Simulation summary

We ran r²SCAN on a (100) slab of BaNd₄Os₅Si₁₅ [I4] and found that its E_surf is 1.48 J m-2.
When the (100) surface of Lu3Ga5O12 [Ia-3d] is calculated with r²SCAN (remark: may be polar), the E_surf is 2.09 J m-2.
When a (110) slab of KBaScMoO₆ [P4₂/mmc] is calculated with r²SCAN, the E_surf is 1.02 J m-2.
When a (010) slab of TaNb₂WSe₈ [Imm2] is calculated with vdW-DF-cx, the E_surf is 0.23 J m-2.
When a (110) slab of CdZn₃(NH₂)₂F₆ [Pmn2₁] is calculated with r²SCAN, the E_surf is 0.31 J m-2.
When a (101̄0) slab of 4H-GaAs is calculated with r²SCAN, the E_surf is 0.80 J m-2. Experiment gives GaAs (F-43m) a surface energy of 0.87 J/m² ((110) face, fracture energy, fracture experiments).
When a (100) slab of Sc₃TiRh₄SbTe₃ [P4̄3m] is calculated with r2SCAN+rVV10 (remark: may be polar), the E_surf is 1.59 J m-2.
When a (100) slab of KLiAgSbS₄ [I4̄] is calculated with r2SCAN+rVV10, the E_surf is 0.36 J m-2.
When a (210) slab of β-ZrSb₂ is calculated with r²SCAN, the E_surf is 0.75 J m-2.
When a (001) slab of SrAg₂GeS₄ [Ama2] is calculated with r2SCAN+rVV10, the E_surf is 0.47 J m-2.
When a (021) slab of TiNb₃Re₂B₄ [Cmcm] is calculated with r²SCAN, the E_surf is 3.54 J m-2.
We ran r2SCAN+rVV10 on a (010) slab of AsTe₅ [Cmmm] and found that its E_surf is 0.37 J m-2.
When a (100) slab of Cr₂Be₃Si [P4₃32] is calculated with r²SCAN, the E_surf is 2.38 J m-2.
We ran r2SCAN+rVV10 on a (134̄1) slab of HgBe₃I₆ [R3̄] (remark: perhaps lowered by a distortion) and found that its E_surf is 0.21 J m-2.
When a (101̄4) slab of K₇NaSn₈O₁₂ [R32] is calculated with r²SCAN, the E_surf is 0.44 J m-2.
We ran r2SCAN+rVV10 on a (100) slab of OsInGa₂ [P4̄2₁m] and found that its E_surf is 1.62 J m-2.
When a (001) slab of Ag₁₅MgCd₈AlGe₇Se₃₂ [P1] is calculated with r²SCAN, the E_surf is 0.39 J m-2.
When a (021) slab of AlTiCS₂ [Cmcm] is calculated with PBEsol, the E_surf is 0.10 J m-2.
We ran r²SCAN on a (101) slab of Bi₂MgS₄ [C2/m] and found that its E_surf is 0.42 J m-2.
When a (001) slab of Mn₃FeCo₄Bi₂ [I4/mmm] is calculated with r²SCAN, the E_surf is 0.31 J m-2.
When a (114) slab of NaBaHfSbO₆ [P4₂/mmc] is calculated with r²SCAN, the E_surf is 1.90 J m-2.
When a (112) slab of Zr₃Pt₂CuInSn₂ [Imm2] is calculated with r²SCAN (remark: may be polar), the E_surf is 1.91 J m-2.
We ran r²SCAN on the (001) surface of Ti6TaSnO [Pmn21] and found that its E_surf is 1.94 J m-2.
We ran r2SCAN+rVV10 on a (101) slab of LaCdAsSe [Pmmn] and found that its E_surf is 0.78 J m-2.
We ran r²SCAN on the (21-31) surface of Ga13SbAs7P7 [R3] and found that its E_surf is 0.70 J m-2.
We ran r²SCAN on a (101̄4) slab of CaMgSe₂ [R3̄m] and found that its E_surf is 0.41 J m-2.
When a (131) slab of Re₂N₃ [Cmcm] is calculated with r²SCAN, the E_surf is 0.76 J m-2.
When a (001) slab of Ti₂BiSb₃ [Fmm2] is calculated with r²SCAN, the E_surf is 0.86 J m-2.
We ran r²SCAN on a (001) slab of Cu₃Ta₄O₁₂ [C2/m] and found that its E_surf is 0.51 J m-2.
We ran r²SCAN on a (210) slab of Cd₂Si₂AsP₃ [C2] and found that its E_surf is 0.78 J m-2.
When the (401) surface of NaBi3O8 [C2/m] is calculated with r2SCAN+rVV10, the E_surf is 0.66 J m-2.
When the (100) surface of PdRuTe4 [P21/c] is calculated with r2SCAN+rVV10, the E_surf is 0.63 J m-2.